First-principles data

B$_2$NP in P3m1, no. 156, under +3.6% shear between [11$\bar{2}$0] and [1$\bar{1}$00] | PBEsol on HSE06 bands+SOC (remark: doubtful) | electron mobility (directional average, 300 K): 387.0 cm²/(V s)
zinc blende beryllium sulphide, +2.4% strain applied along the [111] axis | GGA-PBEsol | cell parameter a: 4.877 Å | crystal density: 2.353 g/cm^3 | mean nearest-neighbour distance: 2.105 Å | smallest first-neighbour distance of beryllium: 2.105 Å | distance from Be to its farthest first-shell neighbor: 2.134 Å | mean lateral strain ε$_{lat}$: -0.387 %; vs experiment: unstrained BeS (ZnS type, F-43m): density 2.36 g/cm³; unstrained BeS (zincblende, F-43m): a = 4.85 Å (298 K)
Li4H3I in Pm-3m | vdW-DF-cx | volume: 16 Å3/atom
ZrIr$_2$Zn in Fm$\bar{3}$m, no. 225 | r2SCAN+rVV10 | enthalpy of formation: -0.8 eV atom⁻¹